First-principles data

## gaseous NbCl5(PMe3)⁻, doublet, anion of: pentachloro(trimethylphosphine)niobium
ωB97X-D3(BJ) results
shortest center-to-ligand Nb-Cl distance: 2.361 angstrom
maximum Nb–Cl distance (central atom to ligand): 2.423 angstrom
distance between the niobium and phosphorus atoms: 2.612 angstrom
smallest angle between two Nb–Cl bonds at the same Nb atom: 88 deg
widest Cl–Nb–Cl angle: 173 deg
smallest Cl–Nb–P bond angle: 76 deg